When In3Ga5Sb8 (indium gallium antimonide) in P3m1, trigonal is calculated with r2SCAN+rVV10, the theoretical electronic gap between occupied and empty levels is 0.000 eV.

We ran DFT-r2SCAN on Cd_Ti (3-fold site) in Ti4AlN3 (titanium aluminum nitride) in P63/mmc, hexagonal (with 3.12% cadmium) and found that its theoretical electronic gap between occupied and empty levels is 0.000 eV.

When Ni substituting for Sn in stannite Cu2CdSnSe4 in I-42m (1 in 4) is calculated with DFT-HSE06, the theoretical electronic gap between occupied and empty levels is 0.000 eV, the total magnetization of the cell is 2 μB and the maximum spin magnetic moment on a single atom is 1.440 μB.

We ran DFT (LDA) on Br_Te in SbScTe in I4/mmm, tetragonal (on 1 of 10 sublattice sites) and found that its theoretical electronic gap between occupied and empty levels is 0.000 eV.

When As_P^{0} (site 1 of 2) in As6Ga5In3P2 in P1, triclinic (32 atoms per supercell) is calculated with DFT-PBEsol, the theoretical electronic gap between occupied and empty levels is 0.000 eV.

When Br_i^{0} in Br6KNaTe in P312, trigonal (27 atoms per supercell) is calculated with HISS, the theoretical electronic gap between occupied and empty levels is 2.428 eV, the total magnetization of the cell is 1 μB and the maximum spin magnetic moment on a single atom is 0.536 μB.

We ran DFT-HSE06 on In4AlSb5 (indium aluminum antimonide) in I-4, tetragonal and found that its theoretical electronic gap between occupied and empty levels is 0.712 eV.

When Cu_Zn (site 1 of 2) in HgZn2S3 (mercury zinc sulfide) in R3m, rhombohedral (on 1 of 8 sublattice sites) is calculated with DFT-PBEsol, the theoretical electronic gap between occupied and empty levels is 0.000 eV.

When S_Br in BrCl5Zr2 in Amm2, orthorhombic (on 1 of 4 sublattice sites) is calculated with HSE06+D3(BJ) (remark: doubtful: a missing or small moment may come from starting with too little spin, or none), the theoretical electronic gap between occupied and empty levels is 0.000 eV.

When Mn substituting for Co in NaYCo4O8 in F-43m (1 in 8) is calculated with DFT-HSE06, the theoretical electronic gap between occupied and empty levels is 1.944 eV, the total magnetization of the cell is 2 μB and the maximum spin magnetic moment on a single atom is 1.972 μB.

When H_i^{0} in FeMgO5P in P1, triclinic (32 atoms per supercell) is calculated with optB88-vdW, the theoretical electronic gap between occupied and empty levels is 0.000 eV.

When Hg2SeTe in R3m, rhombohedral is calculated with AM05, the theoretical electronic gap between occupied and empty levels is 0.000 eV.

We ran DFT-PBEsol on Cr_Cu^{0} in copper chromium disulfide in R3m, rhombohedral (28 atoms per supercell) and found that its theoretical electronic gap between occupied and empty levels is 0.000 eV.

We ran optB88-vdW on S2SeTeW2 in P3m1, trigonal and found that its theoretical electronic gap between occupied and empty levels is 0.000 eV.

When H_i^{0} in ScBiS2 (scandium bismuth sulfide) in P1, triclinic (32 atoms per supercell) is calculated with DFT-HSE06 (remark: doubtful: the cell isn't fully relaxed), the theoretical electronic gap between occupied and empty levels is 0.000 eV.

When Vac_Te^{0} (site 3 of 4) in Cd4Hg3Se3Te4 in Cm, monoclinic (42 atoms per supercell) is calculated with rev-vdW-DF2, the theoretical electronic gap between occupied and empty levels is 0.000 eV.

We ran DFT-PBEsol on Hf substituting for Ta in TaAs in I41md (1 in 18) and found that its theoretical electronic gap between occupied and empty levels is 0.000 eV.

When Na_Sr in strontium aluminum niobate in Fm-3m, cubic (with 7.14% sodium) is calculated with DFT-HSE06, the theoretical electronic gap between occupied and empty levels is 0.000 eV.

We ran B1WC on S_Br (site 1 of 3) in CsInBr3 (cesium indium bromide) in P-1, triclinic (on 1 of 18 sublattice sites) and found that its theoretical electronic gap between occupied and empty levels is 1.412 eV, its total magnetization of the cell is 1 μB and its maximum spin magnetic moment on a single atom is 0.320 μB.

We ran DFT-PBEsol on Cr_Cu in anti-ReO3 tricopper nitride (with 4.17% chromium) (remark: doubtful: the moment doesn't fit the electron count, so bands are partly filled on this k-mesh) and found that its theoretical electronic gap between occupied and empty levels is 0.000 eV.

We ran DFT-HSE06 on Br substituting for I in Cu2HgI4 in P-42m (1 in 16) and found that its theoretical electronic gap between occupied and empty levels is 1.426 eV.

We ran DFT (LDA) on a neutral In vacancy (site 1 of 5) in In5GaP4Sb2 in Cm (36-atom cell) and found that its theoretical electronic gap between occupied and empty levels is 0.000 eV.

We ran DFT-HSE06 on a neutral N vacancy (site 2 of 3) in ScGa3Al2N6 in P-4m2 (48-atom cell) and found that its theoretical electronic gap between occupied and empty levels is 0.000 eV.

When Pb_S^{0} (site 1 of 5) in Pb8S5Se3 in Pm, monoclinic (32 atoms per supercell) is calculated with DFT-HSE06, the theoretical electronic gap between occupied and empty levels is 0.000 eV, the total magnetization of the cell is 2 μB and the maximum spin magnetic moment on a single atom is 0.488 μB.

We ran HISS on As_S (site 5 of 5) in Hf2S5Se3Zr2 in P3m1, trigonal (on 1 of 15 sublattice sites) and found that its theoretical electronic gap between occupied and empty levels is 0.807 eV, its total magnetization of the cell is 1 μB and its maximum spin magnetic moment on a single atom is 0.460 μB.

When In_As^{0} in AsBiIn2 in P-4m2, tetragonal (32 atoms per supercell) is calculated with BEEF-vdW, the theoretical electronic gap between occupied and empty levels is 0.000 eV.

When Al substituting for Ge (site 1 of 3) in CaGe3S4 in Pm (16.7% Al) is calculated with DFT (LDA), the theoretical electronic gap between occupied and empty levels is 0.000 eV.

When Cl_S (site 4 of 4) in a sheet of Hf3S4Se4Ti (on 1 of 12 sublattice sites) is calculated with DFT-HSE06, the theoretical electronic gap between occupied and empty levels is 0.743 eV.

We ran r2SCAN+D4 on In6NPAs4 in Pm and found that its theoretical electronic gap between occupied and empty levels is 0.000 eV.

We ran DFT-PBEsol on As substituting for O (2-fold site) in ZnMoO4 in P2/c (1 in 16) and found that its theoretical electronic gap between occupied and empty levels is 0.098 eV.

When Vac_In^{0} (site 5 of 8) in As3In8PSb4 in Pm, monoclinic (32 atoms per supercell) is calculated with DFT (LDA), the theoretical electronic gap between occupied and empty levels is 0.000 eV.

When a neutral Ge vacancy (site 6 of 8) in SnGe8Si3 in Pmm2 (24-atom cell) is calculated with GFN1-xTB (tight binding), the theoretical electronic gap between occupied and empty levels is 0.000 eV.